First-principles data

monoclinic FeCoGe2 in #4, (100) slab by r2SCAN -> vacuum work function 4.6 eV
triclinic CoOs2As6 in #2, (001) slab, spin-restricted by r2SCAN -> vacuum work function 5.0 eV
La4GeI5 in C2/m, (001) surface by r2SCAN+rVV10 -> vacuum work function 3.8 eV
rhombohedral NaSn4As3 in #166, (01-18) slab by r2SCAN -> vacuum work function 4.2 eV
orthorhombic CaB2C14 in #65, (001) slab by r2SCAN -> vacuum work function 2.2 eV
SrAl5Si in P4/mmm, (100) surface by r2SCAN -> vacuum work function 3.5 eV
ScCuAu in Cmcm, (021) surface by r2SCAN+rVV10 -> vacuum work function 3.3 eV
cubic DyMgPdAg in #216, (110) slab by r2SCAN -> vacuum work function 3.5 eV
tetragonal ScZrNi4B4C2 in #123, (112) slab, spin-restricted by r2SCAN -> vacuum work function 4.5 eV
TiAl5 in Cmmm, (021) surface by r2SCAN -> vacuum work function 4.2 eV
hexagonal Sc3B4O in #194, (10-14) slab by r2SCAN -> vacuum work function 3.3 eV
L12 titanium trialuminide in #221, (111) slab by PBEsol -> vacuum work function 4.4 eV
cubic Nb6InSb in #200, (210) slab by r2SCAN -> vacuum work function 4.0 eV
rhombohedral RbSn2P2 in #166, (01-18) slab by r2SCAN -> vacuum work function 3.7 eV
orthorhombic Ta2NbB2 in #65, (061) slab by r2SCAN -> vacuum work function 4.2 eV
rhombohedral RuRh3 in #166, (10-14) slab by PBEsol -> vacuum work function 5.2 eV